Calculated properties

Task: estimate the r2SCAN on r2SCAN+rVV10 geometries result for a surface Al atom (bonded to 9 Al, and to O of the adsorbate; 0.2 Å above the adsorbate-free surface's top heavy atom; one of 2 alike) beside intact adsorbed hexafluoroacetylacetone (enol) on uncovered (111) face of aluminum (areal coverage of 0.91 per square nanometer).
Answer: Bader effective charge of aluminum in the ground state 0.77 e, Bader charge on Al in the core-hole state, including the charge of the hole -0.45 e and initial-state ΔBE(Al 2p3/2) range across like atoms (max − min) 0.32 eV

Task: estimate the r2SCAN result for Ca on Al's site next to a vacancy of O in alpha-Al2O3 (R-3c) (charge -1) (remark: the vacancy's electrons may be shared out unevenly).
Answer: Bader charge of one Al atom 2.3 Å from the defect center (lower value of the 2 types at that distance) 1.38 e, Bader charge of one Al atom 2.3 Å from the defect center (higher value of the 2 types at that distance) 2.42 e, QTAIM charge of a single O atom 2.4 Å away from the defect centre -1.64 e, avg. Bader charge (3 O sites, 2.5 Å from defect center) -1.63 e, QTAIM charge of a single Al atom 2.5 Å away from the defect centre 2.33 e and avg. Bader charge (2 O sites, 2.7 Å from defect center) -1.69 e

Q: What does r2SCAN give for a S dopant on a N site complexed with a C dopant on a N site (SN–CN) in wurtzite aluminum nitride (charge 0, atom: Al with 1 C at 1.87 Å, 2 N at 1.87 Å and 1 S at 2.23 Å, 1.9 Å from the defect)?
A: The ground-state partial charge on aluminum from Bader analysis is 2.34 e and the shift in the QTAIM atomic charge of Al from its value in the defect-free crystal is -0.06 e.